crystal & space group & case & theory & computed bandgap energy [eV] \\
\hline
ordered GeSe$_{0.5}$Te$_{0.5}$(010) & Cm & d$_{slab}$ = 8.1 Å & r²SCAN & 0.98 \\
At & Cmce & 2D slab, 1L & MGGAC & 1.49 \\
BaWN3 & C2/m & (010) surface, 7.7 Å film & GGA-PBEsol & 0.95 \\
CsRbScAgF$_{6}$ & R3 & - & HSE06 & 5.46 \\
Mg2Al2S2Se3 & P-3m1 & - & rMGGAC & 2.48 \\
TiRu$_{6}$Si$_{5}$ & Cmmm & - & vdW-DF3-opt1 & 0.00 \\
Zr$_{4}$SnSe$_{10}$ & C2/m & - & r²SCAN+rVV10 & 0.54 \\
BaSiF$_{6}$(110) & Fm$\bar{3}$m & d$_{slab}$ = 15.1 Å & HSE12+SOC & 7.54 \\
NbCrN & P4/nmm & (101) surface, 5.5 Å film & GGA-PBEsol & 0.00 \\
InGaAl2P2Sb2 & Cm & (010) surface, 8.3 Å film & r²SCAN & 1.19 \\
IrAlO$_{4}$(100) & Cmmm & d$_{slab}$ = 9.3 Å & LDA & 0.00 \\
CaCu$_{2}$Al$_{2}$(100) & P4/nmm & d$_{slab}$ = 8.3 Å & HSE06 & 0.00 \\
MgAg$_{2}$SiTeS$_{3}$ & Cm & - & HSE06 & 1.91 \\
Nb$_{2}$WSe$_{2}$S$_{4}$ & Cm & - & HSE06+D3(BJ) & 0.00 \\
Sc5SbSe5 & C2/m & (100) surface, 17.3 Å film & TM & 0.00 \\
Sc$_{3}$O & P6$_{3}$22 & - & HSE06 & 0.00 \\